Calculated properties

orthorhombic AgC3ON3 (space group Pbca) by r2SCAN+rVV10 => ΔEf 0.4 eV/atom
olivine MgFeSiO4 by r2SCAN+U => ρ 3.81 g/cm³, formation energy with respect to competing phases 0 meV/atom